Computed values

According to GGA-PBEsol, an In-on-Sn substitution (In<sub>Sn</sub>) in Ti<sub>2</sub>Sn intermetallic (space group #63) (1-in-12 replacement) has a density of states within about 0.4 eV of the Fermi energy of 1.097 states/eV per atom.

According to r²SCAN, neutral Pt on the Ta site (Pt<sub>Ta</sub>) (site 1 of 2) in TaPt intermetallic (space group #51) (24-atom host supercell) has a density of states within about 0.4 eV of the Fermi energy of 0.583 states/eV per atom.

At the HSE12 level, a Hf-on-Zr substitution (Hf<sub>Zr</sub>) in ScZr<sub>2</sub>Al intermetallic (space group #123) (doped with 12.5% hafnium) shows a density of states within about 0.4 eV of the Fermi energy of 0.792 states/eV per atom.

At the GGA-PBEsol level, a Hf-on-Zr substitution (Hf<sub>Zr</sub>) (site 1 of 2) in zirconium tungsten titanium carbide Zr<sub>2</sub>WTi<sub>2</sub>C<sub>5</sub> (space group #160) (1-in-8 replacement) shows a density of states within about 0.4 eV of the Fermi energy of 0.262 states/eV per atom.

According to r²SCAN, MnCo<sub>2</sub>Ni<sub>2</sub>Pt<sub>3</sub> intermetallic (space group #8) has a density of states within about 0.4 eV of the Fermi energy of 0.758 states/eV per atom, a spin polarisation in the vicinity of the Fermi level of -55.74 %, a maximum spin magnetic moment on a single atom of 3.871 μB and an excess enthalpy over a mechanical mixture of Fmm2 MnCo<sub>2</sub>Ni<sub>5</sub> and Fmm2 MnCo<sub>2</sub>Pt<sub>5</sub> of -30.62 meV/atom.

According to r²SCAN+rVV10, neutral Ni on the Pd site (Ni<sub>Pd</sub>) (next to 4 Fe, 2 Ni and 6 Pd) in FePd<sub>2</sub>Ni intermetallic (space group #10) (32-atom host supercell) has a density of states within about 0.4 eV of the Fermi energy of 0.792 states/eV per atom, a spin polarisation in the vicinity of the Fermi level of -61.61 %, a net spin magnetic moment per cell of 36.66 μB and a maximum spin magnetic moment on a single atom of 3.289 μB.

According to optB88-vdW, a Cd-on-Ga substitution (Cd<sub>Ga</sub>) (site 7 of 7) in Ti<sub>5</sub>Ga<sub>11</sub> intermetallic (space group #99) (doped with 4.55% cadmium) has a density of states within about 0.4 eV of the Fermi energy of 0.420 states/eV per atom.

At the LDA level, neutral In on the Sn site (In<sub>Sn</sub>) in ordered In<sub>4.5</sub>Ga<sub>0.5</sub>Sn (space group #123) (24-atom host supercell) shows a density of states within about 0.4 eV of the Fermi energy of 0.486 states/eV per atom.